First-principles data

a hydrogen-like model (on r2SCAN's band mass) predicts that Hf on Ga's site in Sr2GaSbO6 (space group I4/m) (remark: a hydrogen-like estimate) has a HSE06 trap depth of the deepest defect level, relative to the nearest band edge of 0.01 eV and a HSE06 hafnium donor ionization energy of 0.01 eV.